Computed values

We ran rigid-ion Morse (force field) on ZrTiO4 [Pnc2] and found that its cell volume per atom is 11.6 A^3/atom.

We ran DFT-LDA on tetragonal Mn₂GaAlSn₂ [#99] (remark: doubtful: it includes the strain energy of another functional's geometry) and found that its E_f is 0.04 eV per atom.

We ran SevenNet-l3i5 (machine-learned potential) on Cu2HgTiS4 [I-42m] and found that its cell volume per atom is 20.6 A^3/atom.

When arsenopyrite-type CoSb₂ (uniaxially strained by +1% along [100]) is calculated with GGA-PBE, the electronic DOS in a window of about ±0.4 eV centered on the Fermi energy is 0.316 states/eV per atom, the total energy per atom referenced to zero strain is 0.945 meV per atom and the longitudinal stress in uniaxial tension (+) or compression (−) is 1.588 GPa.

When Sn2Zn3O5 [Imm2] is calculated with SevenNet-l3i5 (machine-learned potential), the frequency of the lowest Γ-point optical mode (negative values denote imaginary frequencies) is 32.96 cm^-1.

We ran PBE+D3(BJ) on Sn5O6 [P21/c] (+2% uniaxial strain along [001], other dimensions held) and found that its total energy per atom referenced to zero strain is 1.780 meV per atom and its longitudinal stress in uniaxial tension (+) or compression (−) is 1.934 GPa.

When a freestanding sheet of BAs is calculated with r²SCAN, the electron affinity (EA) is 4.12 eV.

We ran GGA-PBE on rhombohedral Co₃IrSi₄ [#146] and found that its cell volume per atom is 11.6 A^3/atom.

We ran AM05 on a freestanding sheet of InS and found that its electron affinity (EA) is 4.41 eV.

We ran r²SCAN on hexagonal RuPBr [#187] and found that its electronic DOS in a window of about ±0.2 eV centered on the Fermi energy is 0.541 states/eV per atom, its spin polarisation in the vicinity of the Fermi level is -23.52 % and its maximum local spin moment is 3.010 μ_B.

We ran GGA-PBEsol on tetragonal ordered Ga₀.₈Al₀.₂As [#82] and found that its effective mass of electrons is 0.04 m_0.

When hexagonal LaB₂ [#191] is calculated with optB88-vdW, the frequency of the lowest Γ-point optical mode (negative values denote imaginary frequencies) is 272.9 cm^-1.